* perovskite (SrTiO3)_4 containing 1 substitutional Zr at Ti positions, (001) layer biaxially strained by +2%, P1 space group: HSE06 on r2SCAN+rVV10 geometries (remark: not checked against measurements; for one orientation of the dopants) calculated energy gap 4.17 eV
* gaseous WO2Cl2⁻, doublet, anion of: dichlorodioxotungsten: ωB97X-D3(BJ) zero-point energy 0.222 eV, lowest harmonic frequency 128 cm-1, highest harmonic frequency ω_max 1016 cm-1
* am-InGaZnO4, Zn atom (bonded to 4 O; 2.33 Å from the defect) at interstitial H (charge -1; as H on metal; nearest metals Ga at 1.8 Å, In at 2.0 Å, Zn at 2.3 Å, Ga at 2.9 Å and In at 3.2 Å): r²SCAN (remark: not checked against measurements; a learned potential made the glass; usually not the lowest form at this charge; includes a lasting rearrangement of the glass; without the cell's charged background, about 0.2 eV higher per unit of positive charge; with the core hole its sign may differ) Zn 1s binding energy shift in the initial-state approximation, relative to the Zn mean in the pristine film 0.02 eV, initial-state Zn 1s core-level shift (CLS) from the same atom's binding energy in the pristine structure 0.01 eV
* the aqueous cleavage of the Si-C bond of Si(OSiH3)(OH)2-CH3 (a cluster model of a low-k organosilicate) by acid hydrolysis with H3O⁺, 3 further explicit waters, etchant at 1 mol/L, dissociative path: ωB97M-V/C-PCM//B3LYP-D4 (remark: this method missed its lab check; probably too high, as the hydronium must stay beside the bond) ΔG of the reactant complex vs. separated reactants (25 °C) 32.4 kJ/mol, Gibbs energy of the first transition state relative to the separated reactants (Si-C breaks and H transfer, 25 °C) 174.2 kJ/mol, G(intermediate) − G(separated reactants) at 25 °C (bond cleaved, no new bond in its place) 146.4 kJ/mol, ΔG of the product complex vs. separated reactants (25 °C) -41.3 kJ/mol